Computed values

According to PBEsol, the In$_{2}$GaAlAs$_{3}$P (010) surface [Cm] (8.2 Å thin film) has an ionization potential of 5.16 eV.